Calculated properties

When Hf(CH3NCH2)/HfSi(210) (Si termination, lattice parameters b < c < a) is calculated with rev-vdW-DF2 (remark: this method missed its lab check), the ΔE_form (ref. Hf(s), CH4(g), NH3(g), H2(g)) is 1.83 eV. When interstitial Cu atom in the vicinity of the a-HfO2/a-InGaZn4O7 interface (1.7 Å into the amorphous InGaZn4O7 from interface 2, bonded to 4 O at charge +3, bonded to 3 O + 2 Zn at charge +1, Fermi level at the VBM of amorphous InGaZn4O7, against fcc Cu) is calculated with HSE06 hybrid DFT (remark: one site in one model; includes a wider rearrangement of the stack; a hybrid's energy for a metal is a doubtful reference; not checked against measurements), the ΔE_f, charge state +3 is -4.22 eV and the ΔE_f, charge state +1 is -0.99 eV.